Calculated properties

When NiAlTeO6 (P42nm) is calculated with r2SCAN+U, the shortest Al–O distance is 1.87 Å, the shortest Te–O distance is 1.89 Å and the shortest Ni–O distance is 1.91 Å.
We ran r2SCAN meta-GGA on Ti5Zn4Ga (P4/mmm) and found that its shortest Ti–Zn distance is 2.78 Å and its NN Ga–Ga separation is 2.81 Å.
We ran r2SCAN meta-GGA on Sc2Mg2Hf3 (Cmmm) and found that its NN Hf–Hf separation is 3.09 Å, its NN Mg–Mg separation is 3.09 Å and its NN Sc–Sc separation is 3.09 Å.
When FrMnF3 (R-3m) is calculated with r2SCAN+U, the shortest Mn–F distance is 2.11 Å and the shortest Fr–F distance is 3.20 Å.
When Au6ZnBi (P4/mmm) is calculated with r2SCAN meta-GGA, the NN Au–Au separation is 2.84 Å, the shortest Au–Zn distance is 2.84 Å and the shortest Au–Bi distance is 2.94 Å.
When AuGaSi (C2/m) is calculated with r2SCAN meta-GGA, the NN Si–Si separation is 2.34 Å, the shortest Au–Si distance is 2.47 Å and the shortest Au–Ga distance is 2.60 Å.
We ran r2SCAN+U on Mg30NiVO32 (P4/mmm) and found that its shortest Mg–O distance is 2.07 Å, its shortest Ni–O distance is 2.07 Å and its shortest V–O distance is 2.13 Å.
When SrZn2As2 (I4/mmm) is calculated with r2SCAN meta-GGA, the shortest Zn–As distance is 2.55 Å and the shortest Sr–As distance is 3.36 Å.